crystal & system & theory & remark & Ge–H separation at charge state 0 [Å] & ω$_{e}$ of the Ge-H stretch, charge state 0 [cm-1] & anharmonic germanium-hydrogen stretching wavenumber, charge 0 [cm-1] & harmonic ω(Ge-D) at charge state 0 [cm-1] & anharmonic Ge-D stretch wavenumber at charge state 0 [cm-1] \\
\hline
a Ge dangling bond (backed by two Ge and one O) with added H near the interface of HfO2 on Ge(001) & 0.3 Å into the Ge from interface 2, the lower (001) face of Ge against HfO2 & r²SCAN & one site in one model; this method missed its lab check & 1.520 & 2148 & 2068 & 1530 & 1489 \\
Ge_3≡Ge• + H near the Al$_{2}$O$_{3}$/Ge(001) interface & 0.5 Å into the Ge from interface 2, the lower (001) face of Ge against Al2O3 & r²SCAN & one site in one model; this method missed its lab check & 1.516 & 2152 & 2073 & 1532 & 1493 \\